Calculated properties

r2SCAN+D3(BJ) gives ordered In$_{0.375}$Ga$_{0.625}$Se$_{0.5}$S$_{0.5}$ [Pm, monoclinic] a mean electron effective mass of 0.21 electron masses.
HSE06 gives KTlLiRhF$_6$ [F$\bar{4}$3m, cubic] a mean electron effective mass of 1.87 electron masses.
mBEEF predicts that Na2AgBi3ZrS8 [C2/m] has a mean electron effective mass of 0.26 electron masses.
r2SCAN+D3(BJ) predicts that Nb$_2$O$_5$ (niobium oxide) [P2$_1$/m, monoclinic] (remark: doubtful) has a mean electron effective mass of 1.27 electron masses. Measurements on Nb2O5 (phase not stated) find an electron mass of 3 m_e (density-of-states).
LDA gives ordered Cs$_{0.2}$Rb$_{0.8}$I [R$\bar{3}$m, rhombohedral] a mean electron effective mass of 0.32 electron masses.
r2SCAN gives NaCuAgPS4 [I-4] a mean electron effective mass of 0.27 electron masses.
OFR2 predicts that K2Cd2SSe2 [C2/m] has a mean electron effective mass of 0.22 electron masses.
HSE06+D3 predicts that a nanosheet of ScBiSb$_2$Se$_6$ [Cm, monoclinic] (1 layer) has a mean electron effective mass of 0.20 electron masses.
r2SCAN gives AlGaS3 [Cc] (remark: doubtful) a mean electron effective mass of 0.38 electron masses.
HSE06 gives GeO [Imm2, orthorhombic] a mean electron effective mass of 0.73 electron masses.
rev-vdW-DF2 predicts that a nanosheet of InSiS$_3$ [C2/m, monoclinic] (1 layer) has a mean electron effective mass of 0.58 electron masses.
r2SCAN+D3(BJ)-ATM+SOC gives Ba$_2$AuP (barium gold phosphide) [Fm$\bar{3}$m, cubic] a mean electron effective mass of 0.17 electron masses.
PBEsol predicts that Ca2LaTaO6 [C2/m] has a mean electron effective mass of 0.78 electron masses.
TASK gives SrSiO$_3$ [R$\bar{3}$m, rhombohedral] a mean electron effective mass of 0.48 electron masses.
HSE06 gives TiSn3O8 [Immm] (remark: doubtful) a mean electron effective mass of 0.43 electron masses.
r2SCAN predicts that ordered PtSe$_{0.75}$S$_{0.25}$ [P$\bar{1}$, triclinic] has a mean electron effective mass of 0.55 electron masses.
r2SCAN+D3(BJ)-ATM gives a nanosheet of Na$_2$ZrCl$_6$ (sodium zirconium chloride) [R$\bar{3}$, rhombohedral] (4 layers) (remark: doubtful) a mean electron effective mass of 2.62 electron masses.
rVV10 gives a nanosheet of SnBiSbTe$_4$ [P2/m, monoclinic] (1 layer) a mean electron effective mass of 0.10 electron masses.
r2SCAN gives InAlGa4PAs5 [Cm] a mean electron effective mass of 0.07 electron masses.
r2SCAN predicts that Cs$_3$KNa$_2$P$_3$H$_3$ [R3, rhombohedral] has a mean electron effective mass of 0.36 electron masses.
PBEsol gives FrRbK$_2$Br$_3$Cl [Pm, monoclinic] a mean electron effective mass of 0.37 electron masses.
r2SCAN predicts that ordered KInI$_{0.5}$Br$_{2.5}$ [P1, triclinic] (remark: doubtful) has a mean electron effective mass of 0.46 electron masses.
optPBE-vdW gives Rb2PdH2 [I4/mmm] a mean electron effective mass of 0.35 electron masses.
mBJ predicts that ordered Ba$_{0.5}$Ca$_{0.5}$MoO$_4$ [I$\bar{4}$, tetragonal] (remark: doubtful) has a mean electron effective mass of 4.38 electron masses.